First-principles data

Q: What does HSE06 on r2SCAN+rVV10 geometries give for few-layer WS₂ (N = 4, stacking order AbA BcB AbA BcB) (stacking read from the bottom up, capitals denote anions, perpendicular displacement field D/ε0, positive from bottom to top, ions clamped) (remark: not checked against measurements)?
A: The theoretical band gap under an applied electric field of -2 V/nm is 1.281 eV, the theoretical band gap under an applied electric field of 0 V/nm is 1.721 eV and the theoretical band gap under an applied electric field of 2 V/nm is 1.235 eV.

Q: What does HSE06 on r2SCAN+rVV10 geometries give for an AbA-CbC-stacked antiparallel bilayer with WS₂ on top of MoS₂ (registry given from bottom to top, anions as capital letters, strained to the same lattice parameter, out-of-plane external E-field D/ε0, upward taken as positive, nuclei clamped) (remark: not checked against measurements)?
A: The theoretical band gap under an applied electric field of -2 V/nm is 1.794 eV, the theoretical band gap under an applied electric field of 0 V/nm is 1.650 eV and the theoretical band gap under an applied electric field of 2 V/nm is 1.469 eV.

Task: estimate the rev-vdW-DF2 result for a 3-layer stack of MoS2 in AbA BcB CaC stacking (sites lettered from the bottom, anions in capitals, in an applied vertical field D/ε0, positive upward, atoms held fixed) (remark: not checked against measurements).
Answer: theoretical band gap under an applied electric field of -2 V/nm 1.042 eV, theoretical band gap under an applied electric field of -1 V/nm 1.075 eV, theoretical band gap under an applied electric field of -0.4 V/nm 1.074 eV, theoretical band gap under an applied electric field of 0 V/nm 1.063 eV, theoretical band gap under an applied electric field of 0.4 V/nm 1.045 eV and theoretical band gap under an applied electric field of 1 V/nm 1.002 eV

Q: What does HSE06 on r2SCAN+rVV10 geometries give for a 4-layer stack of H-MoTe2 in AbA BcB AbA BcB stacking (sites lettered from the bottom, anions in capitals, in an applied vertical field D/ε0, positive upward, atoms held fixed) (remark: not checked against measurements)?
A: The theoretical band gap under an applied electric field of -2 V/nm is 1.029 eV, the theoretical band gap under an applied electric field of 0 V/nm is 1.368 eV and the theoretical band gap under an applied electric field of 2 V/nm is 0.929 eV.

Task: estimate the HSE06 on r2SCAN+rVV10 geometries result for 3L InSe (AbbA BccB CaaC) (stacking read from the bottom up, capitals denote anions, perpendicular displacement field D/ε0, positive from bottom to top, ions clamped) (remark: not checked against measurements).
Answer: theoretical band gap under an applied electric field of -2 V/nm 1.481 eV, theoretical band gap under an applied electric field of 0 V/nm 1.632 eV and theoretical band gap under an applied electric field of 2 V/nm 1.501 eV

Task: estimate the HSE06 on r2SCAN+rVV10 geometries result for bilayer In₂S₃ in the α-In₂Se₃ structure with oppositely polarized layers (tetrahedral sides inward, AcBbA BcCaB stacking) (stacking read from the bottom up, capitals denote anions, perpendicular displacement field D/ε0, positive from bottom to top, ions clamped) (remark: not checked against measurements).
Answer: theoretical band gap under an applied electric field of -2 V/nm 1.584 eV, theoretical band gap under an applied electric field of 0 V/nm 1.845 eV and theoretical band gap under an applied electric field of 2 V/nm 1.620 eV

Q: What does HSE06 on r2SCAN+rVV10 geometries give for AbC AcB-stacked antiparallel bilayer HfS₂ (stacking read from the bottom up, capitals denote anions, perpendicular displacement field D/ε0, positive from bottom to top, ions clamped) (remark: not checked against measurements)?
A: The theoretical band gap under an applied electric field of -2 V/nm is 1.791 eV, the theoretical band gap under an applied electric field of 0 V/nm is 2.037 eV and the theoretical band gap under an applied electric field of 2 V/nm is 1.831 eV.